When orthorhombic ordered Ge0.5Si0.5O2 (Cmmm) is calculated with B1WC, the calculated band gap is 5.06 eV. When tetragonal AlWTi2 (P4/mmm) is calculated with DFT (LDA), the volume is 15.3 Å³ per atom. When CoRu2Sb (Fm-3m) (+1% biaxial strain in the (111) plane) is calculated with rVV10, the magnetic moment is 0.64 μB per atom. When trigonal NiAg2 (P-3m1) is calculated with EAM (force field), the elastic constant C44 is 33.01 GPa, the Poisson's ratio (Hill average) is 0.348, the longitudinal speed of sound in a polycrystal is 4.100 km/s, the transverse speed of sound in a polycrystal is 1.977 km/s and the elastic Debye temperature is 265.6 K.